DFT results

lithium triniobate [No. 14] was studied in r²SCAN, where its magnetic moment per atom equals 0.00 Bohr magnetons per atom. Within r2SCAN+U+rVV10, Cs₂Ni₅Al₂V₂O₁₄ [No. 2] is found to have a magnetic moment per atom of 0.00 Bohr magnetons per atom. Within r²SCAN, Ac₂SnO [No. 63] is found to have a magnetic moment per atom of 0.00 Bohr magnetons per atom. Within r²SCAN, Pd₈H₇ [No. 225] is found to have a magnetic moment per atom of 0.00 Bohr magnetons per atom. Within r²SCAN, NaY₃Sc₄Si₃Te [No. 129] (remark: the magnetic order is undecided) is found to have a magnetic moment per atom of 0.27 Bohr magnetons per atom. NaDyO₂ [No. 141] was studied in r2SCAN+rVV10 (remark: 4f moments left out), where its magnetic moment per atom equals 0.00 Bohr magnetons per atom. Cu₅Mg₉BeAl₅Te₂₀ [No. 82] was studied in r2SCAN+rVV10, where its magnetic moment per atom equals 0.00 Bohr magnetons per atom. Sc₇WN₉ [No. 149] was studied in r²SCAN, where its magnetic moment per atom equals 0.00 Bohr magnetons per atom. Ca8Pt [Fm-3m] was studied in r²SCAN, where its magnetic moment per atom equals 0.00 Bohr magnetons per atom. Ca₂₆GeS₂₇ [No. 225] was studied in r²SCAN, where its magnetic moment per atom equals 0.00 Bohr magnetons per atom. Within r²SCAN, Zr₂Tl [No. 194] is found to have a magnetic moment per atom of 0.00 Bohr magnetons per atom. Rb₃TlCu₂Nb₂O₂Te₆ [No. 2] was studied in r²SCAN, where its magnetic moment per atom equals 0.00 Bohr magnetons per atom.